Task: estimate the DFT (PBE) result for Heusler Ru₂MnGa (Fm3̄m, no. 225).
Answer: formation energy per atom -0.24 eV atom⁻¹

Q: What does r2SCAN0 give for CsErZnSe₃ (Cmcm, no. 63)?
A: The formation energy per atom is -1.78 eV atom⁻¹.